Compound; Symmetry; Case; Theory; Result
tetragonal Ca2SrBaSb2O(100) slab; #107; 7.2 Å thick film; r2SCAN; "mean distance to the nearest neighbour 2.768 Å; distance between the film's outermost nuclei 4.902 Å; shortest distance between two atoms 2.305 Å"
orthorhombic GeSiC2(100) slab; #40; 7.9 Å thick film; r2SCAN; "mean distance to the nearest neighbour 1.685 Å; distance between the film's outermost nuclei 7.553 Å; shortest distance between two atoms 1.286 Å"
orthorhombic NiVSi(010) slab; #62; 7.0 Å thick film; PBEsol; "mean distance to the nearest neighbour 2.301 Å; distance between the film's outermost nuclei 5.562 Å; shortest distance between two atoms 2.196 Å"
CdSe; -; (10-10)-oriented film, ~11 Å thick, outermost Se replaced by Te; PBEsol; "mean distance to the nearest neighbour 2.642 Å; height between the outermost atoms 9.848 Å; distance from a replaced site to the nearest atom of the rest of the film 2.691 Å"
tetragonal Cu2Ag(110) slab; #139; 5.7 Å thick film; r2SCAN; "mean distance to the nearest neighbour 2.512 Å; distance between the film's outermost nuclei 4.130 Å; shortest distance between two atoms 2.419 Å"
RbMo3Se3; P63/m; (0001) surface, 6.7 Å film; r2SCAN; "mean distance to the nearest neighbour 2.675 Å; distance between the film's outermost nuclei 4.585 Å; shortest distance between two atoms 2.447 Å"
trigonal VAgK2Cl6(10-10) slab; #164; 5.9 Å thick film; r2SCAN; "mean distance to the nearest neighbour 2.581 Å; distance between the film's outermost nuclei 3.825 Å; shortest distance between two atoms 2.407 Å"
CaCu2GeS4; I-42m; (100) surface, 14.5 Å film; HSE06; "mean distance to the nearest neighbour 2.303 Å; distance between the film's outermost nuclei 14.35 Å; shortest distance between two atoms 2.209 Å"
ZrPt7Si2; I4/mmm; (100) surface, 4.0 Å film; r2SCAN; "mean distance to the nearest neighbour 2.475 Å; distance between the film's outermost nuclei 2.049 Å; shortest distance between two atoms 2.430 Å"
Zn3TiZr2; -; (101)-oriented film, roughly 12 Å in thickness, a {310} face of the cubic parent, outermost zinc substituted with cadmium; PBEsol; "mean distance to the nearest neighbour 2.771 Å; height between the outermost atoms 12.15 Å; distance from a replaced site to the nearest atom of the rest of the film 2.883 Å"
tetragonal CuBO2(110) slab; #122; 15.2 Å thick film; HSE06; "mean distance to the nearest neighbour 1.609 Å; distance between the film's outermost nuclei 14.61 Å; shortest distance between two atoms 1.329 Å"
monoclinic Cu3SrGe2(100) slab; #12; 7.1 Å thick film; r2SCAN; "mean distance to the nearest neighbour 2.529 Å; distance between the film's outermost nuclei 5.327 Å; shortest distance between two atoms 2.362 Å"